Calculated properties

compound  space group  system  functional  remark  result
pristine p(2×2)-reconstructed Si(100) with buckled dimers  -  surface Si atom (bonded to 3 Si, and to Pt of the adsorbate; 0.2 Å below the adsorbate-free surface's top heavy atom) beside reacted Pt(MeCp)Me3 (split into C8H13Pt (on Si) and CH3 (on Si)), adsorption density 0.85 nm⁻²  r2SCAN+rVV10  other products may be lower  minimum Si–Si bond length 2.34 Å; longest Si–Si bond 2.39 Å; distance from surface Si to the bonded Pt atom of the adsorbate 2.51 Å
amorphous MoO3 with 4.1 OH per nm² (a model of molybdenum's native oxide)  -  reaction [C4H9S]* + HfCl4 → Cl* + [C4H9S]HfCl3 at a full inhibitor layer of butanethiol (bound by BuSH + OH* → C4H9S* + H2O; 4.1 per nm²), 1.46 nm² cell, gas at 10 Pa  transition-state theory on rev-vdW-DF2//r2SCAN+rVV10  not checked against measurements; from a constrained structure, not a true saddle; one patch of a glass that a learned potential made; the products lie above the transition state; the separated products may be too high; with estimated vibrations  log10(r_net / s⁻¹) per site at 150 °C, competing reactions neglected -10.0; log10(r_net / s⁻¹) per site at 250 °C, competing reactions neglected -8.3; log10(r_net / s⁻¹) per site at 350 °C, competing reactions neglected -7.0
otherwise H-covered Si0.5Ge0.5(001)-2×1, strained to the lattice of Si (−2.0%)  -  reaction Ge2H6(g) → GeH3* + GeH3* (dissociative adsorption; GeH3 goes to the Si atom and GeH3 to the Ge atom) at the two atoms of one dimer (bare Si and bare Ge), 2.36 nm² cell  rev-vdW-DF2//r2SCAN+rVV10  r2SCAN+rVV10 missed its lab check on barriers; a lower path may exist; one random arrangement of the alloy  barrier height referenced to the adsorbed state 0.82 eV; E_TS − E(separated reactants) 0.24 eV; overall energy barrier (largest rise from any state to a later one) 0.82 eV
amorphous In-Zn mixed oxide with a molar In-to-Zn ratio of 1:5  -  In atom (with a share of the trapped electrons; neighbours O at 2.17, 2.22 and 2.27 Å; nearest metal Zn at 2.80 Å; 4.38 Å from the defect) at interstitial H (charge -1; as a hydroxyl; nearest metals Zn at 2.4 Å, Zn at 2.4 Å, Zn at 2.6 Å, Zn at 2.8 Å and Zn at 2.9 Å)  r²SCAN  such values missed their lab check, which had only other elements; a learned potential made the glass; it may ionize in a larger cell; metals trap two of the electrons, and in HSE06 such forms are almost never as stable as charge +1; includes a lasting rearrangement of the glass  ¹¹⁵In C_Q -322 MHz; EFG asymmetry parameter η 0.39
LiPtAl2  Fm-3m  r2SCAN structure  r²SCAN  -  ballistic conductance per unit area across the (001) plane 0.682 ×10¹⁵ S/m²; ballistic conductance per unit area across the (110) plane 0.689 ×10¹⁵ S/m²; ballistic conductance per unit area across the (111) plane 0.723 ×10¹⁵ S/m²
initially bare InP(110), after adsorbing 10.9 Cl per nm²  -  1.47 nm² cell  r2SCAN+rVV10  a rebuilt layer, which a real surface needn't reach; from a provisional projection  initial mean ICOHP of intact In–P backbonds, surface In later bonded to 1 added Cl -4.35 eV; final-state average ICOHP of the unbroken back bonds to P of surface In atoms having 1 added Cl neighbours -4.62 eV
aqueous [Cd(C3H4N2)(H2O)5]²⁺  -  octahedral, singlet, ligand bound by 1 ring N, protonated at ring N; ligand, in any protonation state: pyrazole  ωB97M-V/SMD//B3LYP-D4 with 12 explicit outer waters  -  total IAO charge on the outer water molecules 0.47 e
zinc-blende silicon carbide  -  Nb at the C position, charge state +3, off-site Nb (interstitial–vacancy-like), free-carrier scattering neglected, defect concentration 1×10²⁰ cm⁻³  r2SCAN + T-matrix and Boltzmann transport  this method missed its lab check on dopants that give free carriers  mean inverse phonon lifetime at 2 THz from the defect mass difference alone 0.66 ns⁻¹; mean inverse phonon lifetime at 3 THz from the defect mass difference alone 4.8 ns⁻¹; mean inverse phonon lifetime at 4 THz from the defect mass difference alone 28 ns⁻¹; mean inverse phonon lifetime at 6 THz from the defect mass difference alone 350 ns⁻¹; mean inverse phonon lifetime at 8 THz from the defect mass difference alone 98 ns⁻¹; mean inverse phonon lifetime at 12 THz from the defect mass difference alone 68 ns⁻¹
dehydrated a-SiO₂ (1.4 free OH nm⁻², strained and exposed Si)  -  (tert-butyl)phosphine adsorbed, 1.45 nm² supercell, gas pressure 10 Pa  transition-state theory on r2SCAN+rVV10  not checked against measurements; one patch of a glass that a learned potential made; the slab has a lower form  log10 θ_eq of the intact molecule at 250 °C, neglecting reactions -2.1
gas-phase reaction BiH2(iPr) → BiH + C3H8  -  -  transition-state theory on CCSD(T)//PBE0-D3(BJ)  not checked against measurements; the products need a change of spin  log10 of the high-pressure-limit unimolecular rate constant k∞ in s⁻¹ at 200 °C -2.7; log10 of the high-pressure-limit unimolecular rate constant k∞ in s⁻¹ at 300 °C 0.2; log10 of the high-pressure-limit unimolecular rate constant k∞ in s⁻¹ at 400 °C 2.1
cubic CaF₂ (calcium fluoride)  Fm3̄m  Mg interstitial  r2SCAN with HSE06 band edges  a lower state may be missing; the guest may have taken a host atom's site; the carriers may be the host's own  ZPL for capture of a valence-band hole (initial charge state 0) 7.92 eV; structural relaxation energy after a defect of charge 0 captures a hole 1.81 eV; luminescence band width at 300 K for capture of a hole by the defect with charge 0 0.78 eV
Si adatom on Mo(321)  -  -  rev-vdW-DF2  -  q_ads (Bader) -0.41 e; ΔΦ upon adsorption (1 adsorbate per 1.11 nm²) 0.10 eV; highest harmonic wavenumber of the adsorbate 292 cm-1
fcc iridium  Fm3̄m  -  RPBE  -  change in equilibrium volume relative to rev-vdW-DF2 2.1 %
w-Al₀.₆₇Sc₀.₃₃N:La with La at 4.17% of cation sites  -  fully relaxed Al₃₀Sc₁₆La₂N₄₈ supercell, one special quasi-random structure  r²SCAN  the same calculation in r2SCAN+rVV10 missed its lab check  ion-clamped dielectric constant perpendicular to c 5.19; ion-clamped dielectric constant parallel to c 5.36
F⁻-assisted hydrolysis of the Si–N bond in the silicon nitride cluster model Si(NH₂)₃-NHSiH₃ in aqueous solution  -  3 additional explicit water molecules, 1 M etchant, associative mechanism  LC-ωPBE-D3(BJ)/SMD//B3LYP-D4  this method missed its lab check; in ωB97M-V/SMD it lies below a neighboring minimum, so is no barrier from that side  free energy of the H-transfer transition state TS3 relative to the isolated reactants at 25 °C 44.9 kJ mol⁻¹; ΔG‡ of TS4 (Si–N bond scission) measured from the separated reactants at 25 °C 45.8 kJ mol⁻¹
amorphous H₁₂Si₁₀₈ (a-Si:H, 10 at.% H)  -  reaction Si-Si + NH3 → Si-NH2 + H-Si of one molecule with one Si-Si bond, one Si–Si bond (2.49 Å) chosen for a low-lying TS, with 4 Si around the attacked atom and 4 Si around the leaving atom, whose other bonds lie at 82°, 111° and 132° to it  PBE0-D3(BJ) on r2SCAN+rVV10 geometries  barely checked against measurements; a learned potential made the glass; probably about 0.2 eV too low, to judge by coupled cluster on molecules; the highest of 2 saddles  barrier to reaction from the molecule's energetically most favourable state beside the bond 0.58 eV
K–Sn pair (neutral atoms, isolated)  -  collision: head-on, energy: CM frame, electronic state: lowest found  scalar-relativistic PBE0  not checked against measurements  classical turning point at 1 eV 2.311 Å; classical turning point at 3 eV 2.106 Å; classical turning point at 10 eV 1.761 Å; classical turning point at 30 eV 1.451 Å; classical turning point at 100 eV 1.122 Å; classical turning point at 300 eV 0.841 Å
rutile TiO₂ with 2 La_Ti and 1 V_O per 8-f.u. cell  -  single-domain (001) film at 0 K, biaxial strain of 0%, lowest-energy atomic arrangement found, space group P1, ideal rutile basis with a ≤ b, constant-strain values  PBEsol  the same calculation in r2SCAN+rVV10 missed its lab check; the rutile cell is partly reconstructed; undoped rutile TiO2 comes out much too soft  mean static relative permittivity 27.2; static relative permittivity along the film normal 33.4; static ε_r (E ∥ a) 23.6; static dielectric tensor component ε_bb 24.3; total (ionic + electronic) dielectric constant in the c direction 33.7
alpha-alumina  R3̄c  Au interstitial  G0W0 from r2SCAN + r2SCAN relaxation energies  a lower state may be missing; spin-orbit coupling matters here, and is left out; less sure for a partly filled d or f shell; an unsure finite-size correction; the carriers may be the host's own; a charge may not be stable; the host's gap may be too narrow; the guest may have taken a host atom's site; not converged with the cell's size; not checked against measurements  charge-state transition level (+5/+4) referenced to the VBM 0.95 eV
3C polytype of SiC (F-43m) with aluminum substituting for 3.12% of the silicon at a dopant density of 1.5×10²¹ cm⁻³  -  neutral dopants on a regular lattice, r2SCAN cell of the dopant-free crystal, SOC off  r²SCAN  the same calculation in HSE06 missed its lab check  free-hole optical mass m_opt 0.751 m_e; unscreened plasma energy ħω_p 1.67 eV
β-Si₃N₄(0001) slab carrying 6.0 OH and 6.0 NH surface groups per nm²  -  reaction O-H* + HfCp2Cl2 → O-Hf(C5H5)2Cl* + HCl (HfCp2Cl2 = dichlorobis(cyclopentadienyl)hafnium), 1.50 nm² supercell, gas pressure 10 Pa  transition-state theory on HSE06-D3(BJ)//r2SCAN+rVV10  not checked against measurements; the slab has a lower form  Arrhenius desorption energy E_des of the gaseous product, T = 250 °C 0.32 eV; log10 of the desorption rate constant of the gaseous product in s⁻¹ at 250 °C 12.0
the aqueous cleavage of the Si-O bond of Si(OH)2-O in the ring Si(OH)2O(SiH2O) (a cluster model of strained SiO2) by OH⁻  -  3 further explicit waters, etchant at 1 mol/L, associative path  ωB97M-V/SMD//B3LYP-D4  this method missed its lab check  Gibbs free energy of the product complex relative to the separated reactants at 25 °C -115.3 kJ mol⁻¹
gaseous Ta(NtBu)H3⁻  -  doublet, anion of: (tert-butylimido)trihydridotantalum  ωB97X-D3(BJ)  -  ZPVE 3.857 eV
unsupported 6-cation-layer Hf₀.₅Zr₀.₅O₂ (100) slab cleaved from the antipolar Pbca phase  -  indexed on a 10.0 × 5.2 × 5.1 Å cell, Hf and Zr in alternate planes, in-plane lattice relaxed, with areas as cut, bare  r2SCAN+rVV10  not checked against measurements  average bond length d_avg in cation layer 1 from the surface (mean of both sides of the slab) 2.080 Å; average bond length d_avg in cation layer 2 from the surface (mean of both sides of the slab) 2.139 Å; average bond length d_avg in cation layer 3 from the surface (mean of both sides of the slab) 2.146 Å